First-principles data

Compound & Symmetry & System & Method & Result \\
\hline
α-Al2O3 & R-3c & C on Al's site next to F on O's site, charge +3, spin 1/2, about C1 symmetry & PBEsol on HSE06 geometries & N↑ − N↓ summed over all Al atoms -0.01 electrons; N↑ − N↓ summed over all C atoms 0.00 electrons; N↑ − N↓ summed over all F atoms 0.00 electrons; N↑ − N↓ summed over all O atoms 1.01 electrons \\
wurtzite AlN & P63mc & Cr on Al's site, charge +2, spin 1/2, about Cs symmetry & PBEsol on HSE06 geometries & N↑ − N↓ summed over all Al atoms 0.05 electrons; N↑ − N↓ summed over all Cr atoms 0.95 electrons; N↑ − N↓ summed over all N atoms 0.00 electrons \\